First-principles data

fresnoite (Ba2TiSi2O8)
functional: G0W0@r²SCAN, before the exciton
calculated QP gap E_g (G₀W₀, no e–h interaction): 7.06 eV